Task: estimate the r²SCAN result for aluminum replacing boron (AlB) in c-boron nitride (neutral).
Answer: displacement of Al from the lattice site 0.00 Å

Task: estimate the r²SCAN result for Al on C's site in 4H-SiC [P63mc] (4H polytype, hexagonal (h) C site, charge +1, 2 unpaired electrons).
Answer: displacement of Al from the lattice site 0.06 Å